Simulation summary

When Sr4LiB3N6 (Im-3m) is calculated with DFT-PBEsol, the heat of formation is -1.15 eV atom⁻¹.

We ran DFT-HSE06 on CuLi3Rb2SeS2 (C2/m) and found that its computed band gap is 2.27 eV.